Formula & Space group & Method & E$_{form}$ [eV per atom] \\
\hline
B2NP & I-42d & DFT-LDA & -0.60 \\